## 3C-SiC (space group F-43m), P on Si's site next to a vacancy of C, 3C polytype, charge +2, spin 1/2, about C3v symmetry, nucleus: Si with 4 C at 1.88 to 1.89 Å, 4.43 Å from the atom with the most spin, mean of 3 alike
HSE06 hybrid DFT results
remark: the isotropic part lacks core polarization
²⁹Si A-tensor principal component of least magnitude: -4.98 MHz
intermediate-magnitude principal value of the ²⁹Si hyperfine tensor: -5.17 MHz
largest-magnitude principal value of the ²⁹Si hyperfine tensor: -6.41 MHz

## amorphous gallium zinc oxide with an atomic Ga:Zn ratio of 1:5, O atom (bonded to 1 Ga and 3 Zn; 3.78 Å from the defect) at interstitial H (charge +1; as a hydroxyl; nearest metals Zn at 2.4 Å, Zn at 2.6 Å, Zn at 3.1 Å, Ga at 3.1 Å and Zn at 3.1 Å)
LAK on r²SCAN geometries results
remark: such values missed their lab check; a learned potential made the glass
C_Q(¹⁷O): -3.04 MHz